According to r2SCAN+rVV10, Fm-3m La(110)/Pm-3m LaAlO₃(110) has a shortest film–substrate distance of 2.54 Å and a dipole-induced potential shift at the interface of -0.0644 eV.
At the r2SCAN+rVV10 level, P4/mmm Sr₂Nb₅O₉(001)/I-4 Cu₂ZnSnSe₄(100) shows a shortest film–substrate distance of 3.03 Å and a dipole-induced potential shift at the interface of -3.23 eV.
At the r2SCAN+rVV10 with HSE06 band edges level, I4₁/amd TbAsO₄(110) on top of P-31m CaSb₂O₆(11-20) (remark: 4f levels left out) shows a valence band lineup (TbAsO₄ measured from CaSb₂O₆) of 0.560 eV and a conduction band lineup (TbAsO₄ measured from CaSb₂O₆) of 1.76 eV.
At the r2SCAN+rVV10 level, Pmmn RuB₂(001)/R3m MoS₂(0001) (remark: this method failed a lab check: work of separation) shows a work of separation of 1.43 J/m².
At the r2SCAN+rVV10 level, P6₃/mmc Zr₂N₂S(0001)/P3₁21 Te(10-10) shows a work of separation of 0.362 J/m², a shortest film–substrate distance of 3.00 Å and a dipole-induced potential shift at the interface of 0.327 eV.
According to DFT-HSE06, ordered Mg₀.₇₅Zn₀.₂₅Te [P-43m, cubic] has a theoretical smallest direct gap of 2.77 eV.
According to r2SCAN+rVV10 with HSE06 band edges, Fm-3m Cu(100) on P-3m1 Cs2PtC2(11-20) (remark: this method failed a lab check: a barrier's change between two metals on one substrate) has a Schottky barrier Φn of 0.593 eV and a Schottky barrier Φp of 0.921 eV.
At the r2SCAN+rVV10 level, Sb(0001) deposited on SiO₂(100) (rutile structure) (remark: this method failed a lab check: a work of adhesion's change between two substrates) shows a work of separation of 0.210 J/m², a work of adhesion (limited to the metal's work of cohesion) of 0.211 J/m² and an angle of contact of 107 °.